1. Hg4Mg3Se2Te5 (space group R3m): AK13 calculated minimum vertical band gap 0.303 eV
2. ZnAg3Zr4Bi4 (space group I4mm): PET-OMat-S (machine-learned potential) incompressibility 64 GPa